First-principles data

DFT-r2SCAN predicts that the 11 O atoms (those within 4 Å of the defect) at interstitial H (charge -1; as H on metal; nearest metals Zn at 1.5 Å, Ga at 2.5 Å, Ga at 2.7 Å, In at 2.9 Å and Ga at 3.0 Å) in a-InGaZnO4 obtained at a quenching rate of 3 K ps⁻¹ (remark: not checked against measurements; a learned potential made the glass; usually not the lowest form at this charge; includes a lasting rearrangement of the glass; without the cell's charged background, about 0.2 eV higher per unit of positive charge) has an average initial-state O 1s core-level binding energy shift relative to the same atoms in the defect-free structure of 0.05 eV.